Simulation summary

Formula  Symmetry  System  Method  Remark  Result
KLiS  -  (100)-oriented slab, about 13 Å thick, with Na for the outermost K  HSE  -  calculated direct band gap 3.679 eV
Hf$_3$Si  I4/mmm, tetragonal  (100) facet, 4.1 Å film  r²SCAN  -  surface energy per unit area 1.67 J/m2
LiCu$_2$TaSeS$_3$  Cm, monoclinic  -  GGA-PBEsol  -  conduction-band effective mass 1.03 m_e
HfRhGe  P31m, trigonal  neutral Rh antisite on the Hf site, 27-atom cell  r²SCAN  -  N(E) within ~0.4 eV of E$_F$ 0.503 states/eV per atom
monoclinic indium vanadate  C2/m, monoclinic  Ga at the In position (site 2 of 2), 1 in 4  GGA-PBEsol  -  ΔE$_{sub}$ -0.23 eV
ZrSn$_2$S$_2$Se$_4$  P3m1, trigonal  -  rev-vdW-DF2  -  calculated largest energy gap near the Fermi level 0.417 eV; calculated E$_{gap}$ (HOMO-LUMO) 0.417 eV
LaAuO$_3$  P2$_1$/m, monoclinic  (100) facet, 7.6 Å film  HSEsol  -  calculated VBM–CBM gap 3.28 eV
La$_2$GeS$_5$  Pbam, orthorhombic  (100) facet, 3.9 Å film  HSE  doubtful: it includes the strain energy of another functional's geometry  surface energy per unit area 0.53 J/m2